Relaxed structures from a DFT study of C on Si's site near the interface of Al2O3 on 4H-SiC(0001)

They can include metastable forms and reference structures, such as a clean host or a free molecule. Learned potentials proposed many of the starting structures, and made any amorphous part.

A periodic cell (Al50C76H4O81Si74, charge -2), relaxed in HSE06:
285
Lattice="11.0974 0 0 -0.4268 11.0892 0 0.2194 0.2714 24.2736" pbc="T T T"
C 8.16 0.801 0.137
C 10.315 3.112 0.235
C 7.317 3.753 0.225
C 0.51 8.205 0.185
C 5.619 9.662 0.207
C 0.007 0.152 0.283
C 6.256 6.587 0.349
C 8.673 8.898 0.26
C 2.584 10.582 0.303
C 5.178 1.581 0.352
C 2.246 2.43 0.414
C 4.362 4.62 0.397
C 1.234 5.254 0.414
C 9.407 6.004 0.438
C 3.632 7.12 0.398
Si 3.889 9.078 0.627
Si 6.474 0.276 0.821
Si 8.604 2.522 0.788
Si 6.836 8.386 0.794
Si 0.872 9.946 0.814
Si 0.467 1.888 0.889
Si 5.627 3.321 0.91
Si 7.663 5.467 0.917
C 4.735 6.136 0.932
Si 1.809 6.974 0.884
Si 8.974 10.688 0.878
Si 3.498 1.129 1.004
Si 9.947 7.707 0.97
Si 2.646 4.132 1.051
Si 10.663 4.759 1.076
C 4.761 6.198 2.602
C 6.464 0.305 2.742
C 8.598 2.524 2.735
C 6.905 8.441 2.719
C 3.872 9.195 2.684
C 0.902 9.954 2.737
C 3.474 1.088 2.846
C 0.492 1.828 2.789
C 5.621 3.268 2.802
C 7.737 5.471 2.807
C 1.746 6.978 2.794
C 9.888 7.716 2.836
C 9.008 10.671 2.775
C 2.609 4.05 2.891
C 10.705 4.753 2.908
Si 5.161 7.95 3.281
Si 1.756 0.574 3.4
Si 9.869 1.309 3.388
Si 6.895 2.022 3.38
Si 3.916 2.806 3.448
Si 8.991 4.236 3.438
Si 6.022 5.006 3.384
Si 3.065 5.783 3.398
Si 8.16 7.211 3.392
Si 2.197 8.712 3.36
Si 10.302 9.453 3.397
Si 7.303 10.161 3.373
Si 4.329 10.886 3.362
Si 0.906 3.53 3.47
Si 0.063 6.491 3.457
C 5.172 7.944 5.232
C 1.759 0.563 5.298
C 9.872 1.307 5.296
C 6.887 2.031 5.291
C 3.906 2.787 5.331
C 0.913 3.519 5.347
C 9.006 4.247 5.329
C 6.02 5.008 5.291
C 3.059 5.757 5.303
C 0.059 6.478 5.338
C 8.164 7.215 5.294
C 2.186 8.701 5.28
C 10.303 9.445 5.296
C 7.309 10.164 5.279
C 4.326 10.904 5.277
Si 6.456 0.302 5.899
Si 3.475 1.048 5.904
Si 0.484 1.789 5.927
Si 8.583 2.524 5.926
Si 5.619 3.278 5.915
Si 2.627 4.026 5.929
Si 10.721 4.75 5.94
Si 7.731 5.493 5.915
Si 4.757 6.243 5.913
Si 1.771 6.979 5.921
Si 9.87 7.717 5.913
Si 6.872 8.442 5.89
Si 3.9 9.18 5.887
Si 0.914 9.925 5.909
Si 9.013 10.667 5.903
C 6.451 0.301 7.793
C 3.474 1.05 7.797
C 0.49 1.783 7.814
C 8.581 2.524 7.819
C 5.622 3.278 7.807
C 2.626 4.015 7.821
C 10.725 4.743 7.825
C 7.742 5.495 7.803
C 4.757 6.234 7.809
C 1.768 6.959 7.816
C 9.87 7.715 7.795
C 6.874 8.443 7.791
C 3.898 9.181 7.798
C 0.918 9.913 7.8
C 9.014 10.666 7.795
Si 8.147 0.793 8.429
Si 5.185 1.546 8.412
Si 2.203 2.283 8.431
Si 10.293 3.008 8.427
Si 4.338 4.506 8.432
Si 9.448 5.994 8.434
Si 6.466 6.72 8.442
Si 3.473 7.461 8.44
Si 0.482 8.187 8.43
Si 8.581 8.938 8.421
Si 5.601 9.668 8.444
Si 2.621 10.418 8.431
Si 10.732 11.138 8.419
Si 7.322 3.784 8.451
Si 1.337 5.233 8.451
C 8.127 0.783 10.33
C 5.186 1.555 10.287
C 2.209 2.285 10.343
C 10.282 2.988 10.306
C 4.341 4.494 10.331
C 9.466 6.004 10.306
C 6.472 6.713 10.326
C 3.464 7.454 10.34
C 0.49 8.172 10.321
C 8.58 8.941 10.301
C 2.619 10.429 10.34
C 10.738 11.121 10.304
C 7.334 3.801 10.371
C 1.333 5.209 10.363
C 5.594 9.66 10.359
Si 3.497 1.068 10.94
Si 0.485 1.765 10.886
Si 8.57 2.503 10.889
Si 5.634 3.267 10.914
Si 2.636 4.007 10.934
Si 10.689 4.725 10.939
Si 4.771 6.23 10.931
Si 1.757 6.931 10.945
Si 9.867 7.726 10.937
Si 3.885 9.176 10.95
Si 0.918 9.886 10.933
Si 9.011 10.656 10.893
Si 6.411 0.299 10.97
Si 7.79 5.553 11.02
Si 6.885 8.427 10.989
H 0.51 1.719 12.361
H 4.743 6.205 12.421
O 10.555 4.629 12.521
O 9.104 10.721 12.529
O 6.191 0.364 12.606
O 3.635 1.155 12.618
O 8.47 2.423 12.553
O 5.627 3.168 12.589
O 2.796 4.003 12.616
O 7.981 5.734 12.637
O 1.829 6.894 12.599
O 9.772 7.89 12.587
O 6.934 8.301 12.587
O 3.76 9.277 12.605
O 0.909 9.689 12.577
Al 4.044 2.872 13.54
Al 8.121 7.403 13.542
Al 4.258 10.86 13.502
Al 2.057 8.471 13.637
Al 6.922 2.314 13.726
Al 9.386 4.019 13.68
Al 10.186 9.409 13.661
Al 9.583 0.995 13.764
Al 2.573 5.354 13.943
O 10.355 2.554 14.167
O 10.475 11.067 14.439
O 7.967 0.997 14.587
O 5.11 1.868 14.623
O 7.75 3.733 14.551
O 8.747 8.854 14.599
O 2.759 10.105 14.629
O 3.954 4.332 14.713
O 2.888 7.024 14.682
O 0.532 8.794 14.744
O 2.027 1.568 14.91
O 1.281 4.471 14.948
Al 1.09 10.942 14.905
Al 0.733 2.713 15.1
O 9.78 5.128 15.074
O 7.678 6.766 15.206
O 5.152 10.479 15.169
Al 7.952 5.082 15.725
Al 6.702 11.183 15.796
Al 0.155 5.425 15.964
Al 3.849 9.559 16.088
Al 8.226 8.363 16.224
Al 4.734 1.292 16.264
Al 4.453 4.312 16.41
Al 2.866 7.1 16.441
O 0.972 6.853 16.539
Al 0.392 8.579 16.56
O 11.034 2.316 16.694
O 6.233 4.277 16.711
O 4.55 7.96 16.714
O 0.635 10.579 16.663
O 6.394 1.364 16.891
O 2.318 8.796 16.876
O 7.44 10.014 16.85
O 3.98 2.695 17.098
O 9.781 8.494 17.149
O 3.232 5.458 17.18
O 3.534 11.004 17.154
O 8.848 5.004 17.342
Al 0.286 0.847 17.604
O 0.344 4.674 17.609
O 7.358 7.465 17.623
Al 6.867 2.912 17.744
Al 10.05 3.521 17.777
Al 1.935 10.273 17.97
O 8.559 2.558 18.059
Al 5.662 7.723 18.111
Al 1.903 5.101 18.364
Al 8.537 6.388 18.403
O 1.887 0.919 18.47
O 9.682 11.183 18.545
Al 3.218 2.083 18.581
Al 7.158 10.273 18.639
O 0.622 9.017 18.744
O 5.561 9.471 18.747
Al 9.891 8.999 19.048
O 2.323 3.518 19.17
O 5.378 6.387 19.17
O 10.62 2.646 19.29
Al 9.166 1.397 19.413
O 6.159 3.461 19.363
O 9.763 7.16 19.396
O 2.868 9.637 19.418
O 7.384 0.765 19.477
O 4.561 1.255 19.458
Al 4.384 10.538 19.498
O 1.803 6.385 19.578
O 8.139 9.225 19.589
O 8.017 5.513 19.836
Al 1.82 8.172 19.786
Al 6.31 5.185 19.962
Al 0.959 2.957 20.208
Al 5.867 2.114 20.512
O 10.093 9.559 20.925
Al 9.335 6.33 20.966
O 9.644 1.031 21.149
O 1.554 1.559 21.128
O 0.694 4.349 21.214
O 4.481 10.533 21.247
O 2.446 7.939 21.448
Al 8.403 9.166 21.425
Al 1.562 6.024 21.509
Al 10.852 11.24 21.546
O 4.458 2.761 21.629
O 11.003 6.998 21.653
O 7.237 2.323 21.777
O 6.333 5.092 21.83
O 8.112 7.389 21.776
O 1.077 9.987 21.776
Al 2.804 9.921 21.912
O 9.234 4.741 22.031
O 3.363 5.677 21.953
O 5.465 7.872 21.972
O 7.165 10.347 21.956
Al 3 1.775 22.173
Al 8.308 0.89 22.376
Al 7.638 3.967 22.515
Al -0.026 8.642 22.489
Al 5.535 9.669 22.499
Al 6.657 6.778 22.609
Al 3.809 7.386 22.623
Al 4.11 4.296 22.749
Al 10.838 4.301 22.757
O 3.211 0.291 23.103
O 3.787 9.168 23.083
O 9.343 9.168 23.131
O 11.089 0.643 23.182
O 2.677 3.095 23.266
O 1.095 5.426 23.284
H 5.377 1.843 23.533
H 9.686 6.31 23.625

A periodic cell (Al50C75H4O81Si75), relaxed in r2SCAN:
285
Lattice="11.0974 0 0 -0.4268 11.0892 0 0.2194 0.2714 24.2736" pbc="T T T"
C 8.169 0.792 0.142
C 5.573 9.637 0.143
C 10.325 3.1 0.243
C 7.321 3.743 0.241
C 4.293 4.457 0.197
C 6.47 6.668 0.208
C 0.421 8.19 0.201
C 2.6 10.518 0.203
C 0.007 0.143 0.26
C 5.179 1.537 0.322
C 8.676 8.925 0.253
C 2.223 2.366 0.357
C 1.286 5.24 0.384
C 9.452 5.99 0.433
C 3.444 7.461 0.539
Si 6.48 0.279 0.795
Si 8.609 2.521 0.808
Si 4.765 6.17 0.795
Si 1.672 7.017 0.85
Si 6.876 8.412 0.772
Si 3.913 9.232 0.825
Si 0.857 9.921 0.764
Si 0.46 1.874 0.889
Si 5.619 3.278 0.857
Si 7.725 5.456 0.892
Si 8.977 10.7 0.895
Si 3.493 1.096 0.968
Si 2.648 4.073 1.002
Si 9.904 7.702 0.989
Si 10.693 4.75 1.065
C 6.461 0.299 2.722
C 8.599 2.524 2.74
C 6.896 8.448 2.703
C 0.904 9.951 2.707
C 3.467 1.074 2.815
C 0.491 1.82 2.783
C 5.602 3.274 2.763
C 2.615 4.04 2.85
C 7.729 5.48 2.788
C 4.743 6.228 2.755
C 1.749 6.978 2.792
C 9.873 7.716 2.843
C 3.877 9.204 2.751
C 9.009 10.671 2.777
C 10.711 4.751 2.894
Si 1.751 0.568 3.401
Si 9.868 1.311 3.404
Si 6.89 2.029 3.372
Si 3.91 2.8 3.439
Si 8.991 4.24 3.439
Si 6.031 4.991 3.406
Si 3.044 5.766 3.43
Si 8.152 7.212 3.407
Si 5.183 7.959 3.358
Si 2.169 8.716 3.382
Si 10.3 9.452 3.404
Si 7.304 10.166 3.385
Si 4.337 10.927 3.395
Si 0.908 3.523 3.468
Si 0.042 6.484 3.464
C 1.757 0.559 5.297
C 9.87 1.307 5.302
C 6.88 2.031 5.281
C 3.899 2.782 5.321
C 0.911 3.515 5.342
C 9.003 4.25 5.325
C 6.021 5 5.302
C 3.042 5.748 5.32
C 0.056 6.478 5.34
C 8.154 7.217 5.301
C 5.173 7.958 5.272
C 2.183 8.699 5.289
C 10.302 9.446 5.298
C 7.307 10.165 5.285
C 4.322 10.909 5.289
Si 6.458 0.306 5.918
Si 3.465 1.051 5.925
Si 0.48 1.786 5.942
Si 8.578 2.525 5.936
Si 5.611 3.27 5.931
Si 2.619 4.015 5.949
Si 7.73 5.493 5.936
Si 4.752 6.236 5.932
Si 1.761 6.975 5.948
Si 9.864 7.72 5.931
Si 6.877 8.448 5.926
Si 3.894 9.187 5.921
Si 0.907 9.927 5.932
Si 9.013 10.668 5.923
Si 10.717 4.745 5.953
C 6.447 0.3 7.804
C 3.468 1.048 7.809
C 0.485 1.78 7.825
C 8.575 2.523 7.824
C 5.615 3.274 7.816
C 2.62 4.009 7.831
C 10.72 4.742 7.833
C 7.738 5.494 7.816
C 4.751 6.232 7.82
C 1.762 6.96 7.832
C 9.866 7.714 7.808
C 6.872 8.442 7.813
C 3.89 9.181 7.817
C 0.912 9.912 7.817
C 9.01 10.664 7.809
Si 5.179 1.543 8.436
Si 10.287 3.005 8.448
Si 10.726 11.137 8.447
Si 8.143 0.792 8.451
Si 2.196 2.279 8.455
Si 7.317 3.782 8.468
Si 4.332 4.502 8.451
Si 1.332 5.23 8.469
Si 9.443 5.993 8.457
Si 6.462 6.716 8.467
Si 3.468 7.458 8.464
Si 0.475 8.187 8.46
Si 8.579 8.938 8.45
Si 5.598 9.667 8.469
Si 2.613 10.418 8.461
C 8.121 0.781 10.348
C 5.18 1.552 10.308
C 10.276 2.987 10.327
C 4.333 4.492 10.345
C 9.459 6.004 10.327
C 6.466 6.708 10.349
C 8.575 8.939 10.327
C 10.732 11.118 10.332
C 2.203 2.28 10.363
C 7.327 3.799 10.381
C 1.329 5.207 10.372
C 3.458 7.449 10.362
C 0.483 8.17 10.352
C 5.587 9.657 10.375
C 2.614 10.426 10.366
Si 0.48 1.764 10.917
Si 8.559 2.503 10.915
Si 5.628 3.268 10.934
Si 9.002 10.655 10.926
Si 6.406 0.293 10.998
Si 3.491 1.066 10.972
Si 2.628 4.004 10.956
Si 10.689 4.727 10.96
Si 7.785 5.546 11.047
Si 4.765 6.224 10.96
Si 1.75 6.924 10.972
Si 9.859 7.724 10.978
Si 6.876 8.425 11.015
Si 3.88 9.169 10.977
Si 0.913 9.884 10.976
H 0.515 1.717 12.391
O 10.571 4.655 12.543
H 4.734 6.197 12.45
O 6.176 0.338 12.63
O 8.445 2.434 12.572
O 5.62 3.184 12.603
O 2.78 4.001 12.631
O 1.82 6.872 12.627
O 9.751 7.891 12.629
O 6.912 8.294 12.613
O 3.76 9.262 12.632
O 0.911 9.687 12.621
O 9.082 10.723 12.561
O 3.632 1.152 12.652
O 7.982 5.716 12.672
Al 4.237 10.836 13.51
Al 4.038 2.891 13.569
Al 8.095 7.406 13.587
Al 9.376 4.071 13.697
Al 2.022 8.45 13.694
Al 10.146 9.403 13.729
Al 9.577 1.02 13.781
Al 6.908 2.345 13.769
Al 2.552 5.379 13.95
O 10.346 2.588 14.157
O 10.462 11.077 14.465
O 7.967 1.014 14.608
O 7.748 3.748 14.589
O 8.694 8.856 14.649
O 5.146 1.945 14.661
O 3.938 4.357 14.723
O 2.852 7.036 14.724
O 2.742 10.102 14.665
O 0.494 8.758 14.792
O 2.027 1.592 14.923
Al 1.084 10.964 14.912
O 1.268 4.498 14.956
Al 0.724 2.743 15.093
O 9.761 5.201 15.079
O 5.111 10.563 15.216
O 7.61 6.778 15.253
Al 7.918 5.101 15.751
Al 6.722 11.178 15.806
Al 0.15 5.462 15.97
Al 3.851 9.561 16.124
Al 4.767 1.257 16.262
Al 8.126 8.329 16.274
Al 4.451 4.297 16.408
Al 2.914 7.112 16.492
O 1.006 6.851 16.621
O 4.606 7.966 16.627
Al 0.376 8.563 16.62
O 10.985 2.324 16.663
O 6.229 4.302 16.736
O 0.618 10.582 16.667
O 6.417 1.343 16.926
O 7.418 10 16.875
O 2.354 8.824 16.95
O 4.025 2.673 17.113
O 3.266 5.442 17.23
O 9.722 8.436 17.171
O 3.538 11.007 17.238
O 8.819 4.997 17.351
Al 0.252 0.867 17.564
O 0.33 4.648 17.588
Al 6.891 2.911 17.698
O 7.208 7.41 17.741
Al 10.034 3.521 17.769
Al 1.891 10.341 17.991
O 8.563 2.528 18.064
Al 5.423 7.722 18.253
O 1.847 0.993 18.431
Al 1.879 5.044 18.354
Al 8.518 6.394 18.413
O 9.678 11.168 18.531
Al 3.257 2.061 18.579
Al 7.138 10.288 18.645
O 0.648 8.943 18.67
O 5.547 9.528 18.776
Al 9.909 8.97 19.023
O 3.729 7.697 19.115
O 2.353 3.484 19.187
O 10.628 2.623 19.283
Al 9.2 1.393 19.413
O 6.219 3.397 19.355
O 9.748 7.167 19.418
O 4.586 1.212 19.532
Al 2.026 8.038 19.486
Al 4.323 10.517 19.511
O 7.365 0.783 19.566
O 1.614 6.259 19.614
O 5.56 6.371 19.634
O 8.155 9.264 19.584
O 2.632 9.983 19.663
O 8.18 5.372 19.844
Al 6.516 5.006 20.043
Al 0.994 2.856 20.187
Al 6.024 1.998 20.448
Al 4.198 6.996 20.743
O 10.159 9.516 20.903
Al 9.391 6.281 20.959
O 9.692 0.982 21.138
O 1.59 1.423 21.11
O 0.708 4.229 21.226
O 2.584 7.931 21.329
O 4.464 10.218 21.299
Al 1.537 5.945 21.445
Al 8.456 9.151 21.366
O 3.436 5.505 21.544
O 4.533 2.644 21.625
Al 2.701 9.74 21.579
Al -0.206 11.177 21.552
O 11.005 6.921 21.719
O 8.121 7.379 21.697
O 7.319 2.303 21.8
O 6.426 5.041 21.873
O 5.378 7.843 21.948
O 1.045 9.92 22.035
O 7.228 10.327 21.966
Al 3.084 1.616 22.111
O 9.277 4.716 22.087
Al 8.389 0.885 22.38
Al 5.672 9.605 22.434
Al 6.681 6.767 22.517
Al -0.052 8.566 22.506
Al 7.708 3.926 22.558
Al 4.055 4.183 22.575
Al 10.882 4.224 22.748
O 2.964 11.157 23.001
O 9.337 9.154 23.119
O 11.029 0.665 23.179
O 2.644 2.946 23.178
O 1.212 5.34 23.241
H 5.383 1.814 23.503
H 9.727 6.304 23.62
